Calculated properties

We ran PBE on the (001) surface plane of monoclinic ordered NiGe0.5Si0.5 (P2_1, No. 4) (film 4.6 angstroms in thickness) (remark: doubtful: it includes the strain energy of another functional's geometry) and found that its surface energy γ is 0.71 J/m2. When the (010) surface plane of monoclinic HfO2 (film 5.2 angstroms in thickness) is calculated with MACE-MPA-0 (machine-learned potential), the surface energy γ is 2.36 J/m2. When the (10-10) surface plane of NiAs-type MoN (film 5.0 angstroms in thickness) is calculated with PBEsol, the surface energy γ is 1.08 J/m2. We ran PBEsol on the (11-20) surface plane of hexagonal ordered Ta0.5Nb0.5C (P-6m2, No. 187) (film 7.6 angstroms in thickness) and found that its surface energy γ is 2.76 J/m2. When the (110) surface plane of cubic LiAuCuIn intermetallic (F-43m, No. 216) (film 4.4 angstroms in thickness) is calculated with PBEsol, the surface energy γ is 0.86 J/m2. When the (100) surface plane of monoclinic ordered RuGe0.5Si0.5 (P2_1, No. 4) (film 9.5 angstroms in thickness) is calculated with PBE (remark: doubtful: it includes the strain energy of another functional's geometry), the surface energy γ is 1.71 J/m2. When the (11-20) surface plane of rhombohedral LiAlPI (R3m, No. 160) (film 4.2 angstroms in thickness) is calculated with PBE (remark: doubtful: the cells may differ in a second way, such as a distortion that only some of them made, so their differences needn't come from the stated change), the surface energy γ is -0.31 J/m2. When the (11-20) surface plane of rhombohedral MgLa2TiO6 (magnesium lanthanum titanium oxide) (R-3, No. 148) (film 8.4 angstroms in thickness) is calculated with PBEsol, the surface energy γ is 1.09 J/m2. We ran r2SCAN+D4 on the (10-10) surface of delafossite LaCuO2 (R-3m) (7.8 Å film) and found that its surface energy γ is 1.80 J/m2. We ran rSCAN on the (100) surface plane of tetragonal NbRuAl2 intermetallic (I-4m2, No. 119) (film 5.9 angstroms in thickness) (remark: doubtful: it includes the strain energy of another functional's geometry) and found that its surface energy γ is 2.00 J/m2. When the (11-20) surface plane of rhombohedral ordered HgS0.2Se0.4Te0.4 (R3m, No. 160) (film 4.4 angstroms in thickness) is calculated with PBE (remark: doubtful: it includes the strain energy of another functional's geometry), the surface energy γ is 0.05 J/m2. When the (110) surface plane of orthorhombic NiAg2Al5 intermetallic (Pmm2, No. 25) (film 7.0 angstroms in thickness) is calculated with EAM (force field), the surface energy γ is 1.01 J/m2.